Computed values

| crystal | method | remark | result |
|---|---|---|---|
| Cr_1 on Pt(100) | transition-state theory on PBEsol with r2SCAN+rVV10's prefactor | the same calculation in r2SCAN+rVV10 missed its lab check on barriers | rate per path of hopping in the easiest direction (25 °C) 4.2e-06 s⁻¹; rate per path of hopping in the easiest direction (100 °C) 0.017 s⁻¹; rate per path of hopping in the easiest direction (250 °C) 230 s⁻¹; rate per path of hopping in the easiest direction (400 °C) 44000 s⁻¹ |
| Zr_1 on Ag(111) | transition-state theory on RPBE with r2SCAN+rVV10's prefactor | the same calculation in r2SCAN+rVV10 missed its lab check on barriers; only a scale, as the barrier is under 3 kT | rate per path of hopping in the easiest direction (25 °C) 5.6e+11 s⁻¹; rate per path of hopping in the easiest direction (100 °C) 6.6e+11 s⁻¹; rate per path of hopping in the easiest direction (250 °C) 8e+11 s⁻¹; rate per path of hopping in the easiest direction (400 °C) 8.9e+11 s⁻¹ |
| single Co adatom on the Cu(111) surface whose outermost layer is one-quarter Mn | transition-state theory on PBEsol | not checked against measurements; a lower route may have been missed; the added element's arrangement is assumed | rate per path of hopping in the easiest direction (25 °C) 1.3e+09 s⁻¹; rate per path of hopping in the easiest direction (100 °C) 6.3e+09 s⁻¹; rate per path of hopping in the easiest direction (250 °C) 3.7e+10 s⁻¹; rate per path of hopping in the easiest direction (400 °C) 1e+11 s⁻¹ |
| single W adatom on monolayer WSe₂ under 1.5% of biaxial tension | transition-state theory on rev-vdW-DF2 with r2SCAN+rVV10's prefactor | the same calculation in r2SCAN+rVV10 missed its lab check on barriers; a closer site of lower spin may have been missed; the adatom is metastable, as it's lower once it enters or rearranges the surface | rate per path of hopping in the easiest direction (25 °C) 2.9e+06 s⁻¹; rate per path of hopping in the easiest direction (100 °C) 5.2e+07 s⁻¹; rate per path of hopping in the easiest direction (250 °C) 1.4e+09 s⁻¹; rate per path of hopping in the easiest direction (400 °C) 8.7e+09 s⁻¹ |
| isolated Sn adatom on clean β-Si₃N₄(0001) | transition-state theory on PBEsol with r2SCAN+rVV10's prefactor | the same calculation in r2SCAN+rVV10 missed its lab check on barriers; the surface is metastable, as it has a lower form | rate per path of hopping in the easiest direction (25 °C) 0.0091 s⁻¹; rate per path of hopping in the easiest direction (100 °C) 7.2 s⁻¹; rate per path of hopping in the easiest direction (250 °C) 14000 s⁻¹; rate per path of hopping in the easiest direction (400 °C) 970000 s⁻¹ |
| lone Hf adatom on an octahedrally coordinated (1T) HfS₂ monolayer | transition-state theory on r2SCAN+rVV10 | this method missed its lab check on barriers; may depend on the cell and k-mesh; assumes that the spin changes freely along the path | rate per path of hopping in the easiest direction (25 °C) 0.045 s⁻¹; rate per path of hopping in the easiest direction (100 °C) 28 s⁻¹; rate per path of hopping in the easiest direction (250 °C) 43000 s⁻¹; rate per path of hopping in the easiest direction (400 °C) 2.5e+06 s⁻¹ |
| a single Re adatom on Rh(100) | transition-state theory on r2SCAN+rVV10 | this method missed its lab check on barriers; the adatom is metastable, as it's lower once it enters or rearranges the surface; the program warned about an electronic state | rate per path of hopping in the easiest direction (25 °C) 1.4e-15 s⁻¹; rate per path of hopping in the easiest direction (100 °C) 4.2e-10 s⁻¹; rate per path of hopping in the easiest direction (250 °C) 0.00078 s⁻¹; rate per path of hopping in the easiest direction (400 °C) 2.3 s⁻¹ |
| single W adatom on the Al(111) surface whose outermost layer is one-quarter Mg | transition-state theory on PBEsol | not checked against measurements; the adatom is metastable, as it's lower once it enters or rearranges the surface; functionals disagree on its spin; the added element's arrangement is assumed; the prefactor is assumed, and may be tenfold off | rate per path of hopping in the easiest direction (25 °C) 2600 s⁻¹; rate per path of hopping in the easiest direction (100 °C) 250000 s⁻¹; rate per path of hopping in the easiest direction (250 °C) 4.9e+07 s⁻¹; rate per path of hopping in the easiest direction (400 °C) 9.8e+08 s⁻¹ |
| lone Al adatom on an octahedrally coordinated (1T) ZrS₂ monolayer | transition-state theory on rev-vdW-DF2 with r2SCAN+rVV10's prefactor | the same calculation in r2SCAN+rVV10 missed its lab check on barriers | rate per path of hopping in the easiest direction (25 °C) 2.8e+09 s⁻¹; rate per path of hopping in the easiest direction (100 °C) 1.2e+10 s⁻¹; rate per path of hopping in the easiest direction (250 °C) 6.3e+10 s⁻¹; rate per path of hopping in the easiest direction (400 °C) 1.6e+11 s⁻¹ |
| Zr/anatase TiO₂(101) (single adatom, bare surface) | transition-state theory on r2SCAN+rVV10 | this method missed its lab check on barriers; the adatom is metastable, as it's lower once it enters or rearranges the surface; the program warned about an electronic state; assumes that the spin changes freely along the path | rate per path of hopping in the easiest direction (25 °C) 9.4e-21 s⁻¹; rate per path of hopping in the easiest direction (100 °C) 3.5e-14 s⁻¹; rate per path of hopping in the easiest direction (250 °C) 1.1e-06 s⁻¹; rate per path of hopping in the easiest direction (400 °C) 0.016 s⁻¹ |
| single Ti adatom on bare TiN(111), ending in Ti | transition-state theory on RPBE with rev-vdW-DF2's prefactor | the same calculation in r2SCAN+rVV10 missed its lab check on barriers; the program warned about an electronic state; the slab's magnetism may be an artefact; only a scale, as the barrier is under 3 kT | rate per path of hopping in the easiest direction (250 °C) 2.6e+11 s⁻¹; rate per path of hopping in the easiest direction (400 °C) 4.3e+11 s⁻¹ |
| isolated Mn(ads) on biaxially strained Ta(110) (ε = −3%, compressive) | transition-state theory on r2SCAN+rVV10 | not checked against measurements | rate per path of hopping in the easiest direction (25 °C) 3.9e+08 s⁻¹; rate per path of hopping in the easiest direction (100 °C) 2.2e+09 s⁻¹; rate per path of hopping in the easiest direction (250 °C) 1.7e+10 s⁻¹; rate per path of hopping in the easiest direction (400 °C) 5e+10 s⁻¹ |
| a single Ni adatom on W(211) | transition-state theory on PBEsol | the same calculation in r2SCAN+rVV10 missed its lab check on barriers; the search for paths was incomplete | rate per path of hopping in the easiest direction (25 °C) 11000 s⁻¹; rate per path of hopping in the easiest direction (100 °C) 540000 s⁻¹; rate per path of hopping in the easiest direction (250 °C) 4.7e+07 s⁻¹; rate per path of hopping in the easiest direction (400 °C) 5.6e+08 s⁻¹ |
| Cl_1 on Mo(211) | transition-state theory on RPBE with r2SCAN+rVV10's prefactor | the same calculation in r2SCAN+rVV10 missed its lab check on barriers | rate per path of hopping in the easiest direction (25 °C) 1.8e+06 s⁻¹; rate per path of hopping in the easiest direction (100 °C) 3.6e+07 s⁻¹; rate per path of hopping in the easiest direction (250 °C) 1.1e+09 s⁻¹; rate per path of hopping in the easiest direction (400 °C) 7e+09 s⁻¹ |
| Ga_1 on Ru(101̄0) | transition-state theory on PBEsol | the same calculation in r2SCAN+rVV10 missed its lab check on barriers | rate per path of hopping in the easiest direction (25 °C) 7.9e+06 s⁻¹; rate per path of hopping in the easiest direction (100 °C) 1.3e+08 s⁻¹; rate per path of hopping in the easiest direction (250 °C) 3.1e+09 s⁻¹; rate per path of hopping in the easiest direction (400 °C) 1.8e+10 s⁻¹ |
| a single Mg adatom on bare GaN(10-10) | transition-state theory on HSE06//r2SCAN+rVV10 | the same calculation in r2SCAN+rVV10 missed its lab check on barriers; the adatom is metastable, as it's lower once it enters or rearranges the surface; the prefactor is assumed, and may be tenfold off | rate per path of hopping in the easiest direction (25 °C) 1.3e+06 s⁻¹; rate per path of hopping in the easiest direction (100 °C) 3.5e+07 s⁻¹; rate per path of hopping in the easiest direction (250 °C) 1.7e+09 s⁻¹; rate per path of hopping in the easiest direction (400 °C) 1.5e+10 s⁻¹ |